When the product complex of the gas-phase reaction Ta(N(CH3)2)5 + SiH3OH → Ta(N(CH3)2)4(OSiH3) + HN(CH3)2 (singlet; second reactant: a molecular model of a lone silanol, in its smallest model; surface modeled: silica) is calculated with PW6B95-D3(BJ)//ωB97X-D3(BJ) (remark: not checked against measurements), the enthalpy at 298 K relative to the separated reactants is -132.8 kJ/mol.